DFT results

compound; symmetry; theory; remark; result
Ni2Rb3Se4; C2; DFT (r2SCAN); -; "ρ 4.12 g/cm^3; energy above the convex hull of competing phases 66 meV atom⁻¹; energy of cohesion 3.23 eV per atom; density of states at the Fermi level 0.55 per eV per atom"
ScCoAl; Pnma; DFT (PBEsol); -; ΔHf -0.5 eV per atom
BiO4Sc; P4/m; DFT (r2SCAN); -; cell volume per atom 16 Å3/atom
lanthanum orthoarsenate; I41/amd; DFT (r2SCAN); -; "ρ 5.13 g/cm^3; energy above the convex hull of competing phases 15 meV atom⁻¹; energy of cohesion 5.62 eV per atom"
(221)-oriented vanadium(IV) oxide surface; P4/nmm; DFT (r2SCAN); -; specific surface energy 0.5 J m⁻²
(111)-oriented monoclinic BiO3Sr surface; -; DFT (r2SCAN); perhaps lowered by a distortion; specific surface energy 0.7 J m⁻²
PdRe2Ta5; P4/mmm; DFT (r2SCAN); -; "ρ 17.27 g/cm^3; energy above the convex hull of competing phases 132 meV atom⁻¹; energy of cohesion 7.64 eV per atom; density of states at the Fermi level 0.59 per eV per atom"
(11-20)-oriented GaNaP2Sn surface; R3m; r2SCAN+rVV10; -; specific surface energy 0.9 J m⁻²